Simulation summary

GGA-PBEsol run on GaIn₄As₂Sb₃ (space group I-4m2) finished: computed bandgap energy = 0.0 eV